formula & space group & case & method & remark & result & experiment \\
\hline
γ-indium monoselenide & R3m, rhombohedral & atomically thin sheet, 1-layer & rev-vdW-DF2 & - & ionization energy 6.18 eV & - \\
CoGa$_{2}$ & Cmcm, orthorhombic & - & HSE06 & - & calculated band gap 0.00 eV & - \\
Al2Te2ClBr & Cm & neutral Br interstitial, 36-atom cell & r²SCAN & - & calculated widest gap near the Fermi level 2.203 eV; calculated gap between filled and empty levels 0.000 eV & - \\
Ga$_{2}$InRuSc$_{4}$ & R$\bar{3}$m, rhombohedral & substitutional hafnium on the scandium site (Hf$_{\mathrm{Sc}}$) (14-fold site), site fraction 1/16 & r²SCAN & - & lattice constant a 4.753 Å; lattice constant c 23.18 Å; mean distance from the doped site to its 14 nearest neighbours 3.050 Å; change in volume per atom 0.083 % & - \\
Sn7Ge2Si7 & P2 & Sb substituting for Sn (site 4 of 5), 1 in 14 & r²SCAN & - & density of states within about 0.4 eV of the Fermi level 0.186 states/eV per atom & - \\
BaGe$_{2}$PdSi & I4mm, tetragonal & (100)-oriented surface, film thickness 6.8 Å & r2SCAN+SOC & - & work function 3.61 eV & - \\
In$_{3}$La$_{3}$RhSn$_{2}$ & P$\bar{6}$2m, hexagonal & (10$\bar{1}$0)-oriented surface, film thickness 6.6 Å & r²SCAN & - & mean distance to the nearest neighbour 2.928 Å; distance between the film's outermost nuclei 5.001 Å; shortest distance between two atoms 2.734 Å & - \\
protactinium tetrachloride & I4$_{1}$/amd, tetragonal & (001)-oriented surface, film thickness 11.2 Å & PBEsol & doubtful & work function 4.51 eV & - \\
cubic BaSnO3 & Pm-3m & - & DD-r2SCANH & - & calculated widest gap near the Fermi level 3.668 eV; calculated gap between filled and empty levels 3.668 eV & band gap = 3.1 eV (perovskite) \\
AlHf$_{2}$Ni$_{2}$Sb & I$\bar{4}$2d, tetragonal & - & HISS+SOC & - & calculated smallest direct gap 0.534 eV; hole mass (harmonic mean over directions) 0.556 m_e & - \\
Co$_{2}$GeMn & Fm$\bar{3}$m, cubic & - & optB86b-vdW & - & density of states within about 0.4 eV of the Fermi level 0.409 states/eV per atom; largest spin moment on one atom 2.983 μB & ordered moment = 3.6 μB (L21, for Mn) \\
AlO$_{6}$TaZr & P4$_{2}$nm, tetragonal & (100)-oriented surface, film thickness 7.0 Å & LDA & - & ionization energy 7.70 eV & - \\
L12 InPt$_{3}$ & Pm$\bar{3}$m, cubic & substitutional magnesium on the indium site (Mg$_{\mathrm{In}}$), site fraction 1/8 & TM & - & density of states within about 0.4 eV of the Fermi level 0.712 states/eV per atom & - \\
CoNi3 & P4/mmm & - & PET-OMat-S (machine-learned potential) & - & shear modulus (Hill average) 96.23 GPa; Young's modulus (Hill average) 248.3 GPa; elastic constant C11 363.9 GPa; elastic constant C12 78.86 GPa; elastic constant C13 153.6 GPa; elastic constant C33 276.7 GPa & - \\
Ba$_{3}$O$_{9}$Ru$_{2}$Zn & P$\bar{3}$m1, trigonal & - & PBEsol & - & density of states within about 0.4 eV of the Fermi level 0.597 states/eV per atom & - \\
FeGe$_{2}$Y & R$\bar{3}$m, rhombohedral & - & PBEsol+DMFT & not the ground state & largest lasting moment of a d shell in the paramagnet 0.647 μB; largest instantaneous moment of a d shell 1.844 μB; mass enhancement of the quasiparticles 1.618 & - \\